Simulation summary

formula & space group & case & theory & remark & result \\
\hline
Zn3LuPAs2 & No. 187 & -0.5% [0001] uniaxial strain & rev-vdW-DF2 & - & hole mass (harmonic mean over directions) 0.109 m_e; energy relative to the unstrained cell 0.281 meV/atom; uniaxial stress, positive in tension -0.716 GPa \\
InAl3P4 & Pm & at 0.5 GPa & GLLB-SC & - & hole mass (harmonic mean over directions) 0.435 m_e \\
Th2N2BrCl & No. 11 & under biaxial strain of -1.5% in the (001) plane & r²SCAN+rVV10 & doubtful & hole mass (harmonic mean over directions) 1.150 m_e \\
Ta2O5 (tantalum(V) oxide) & No. 65 & under biaxial strain of +1% in the (100) plane & PBE & - & hole mass (harmonic mean over directions) 2.291 m_e; energy relative to the unstrained cell 3.884 meV/atom; mean in-plane stress, positive in tension 4.585 GPa \\
Cd2KRbF6 & No. 225 & - & PBEsol & doubtful & hole mass (harmonic mean over directions) 0.894 m_e \\
Zr3Ge3N8 & No. 5 & under biaxial strain of -1% in the (100) plane & PBEsol & - & hole mass (harmonic mean over directions) 0.930 m_e; energy relative to the unstrained cell 1.339 meV/atom; mean in-plane stress, positive in tension -1.624 GPa \\
WMoS2Te2 & - & sheet, +3% biaxial strain in its plane & PBEsol & doubtful & hole mass (harmonic mean over directions) 0.484 m_e \\
YGa5N6 & No. 156 & - & PBEsol & - & hole mass (harmonic mean over directions) 0.607 m_e \\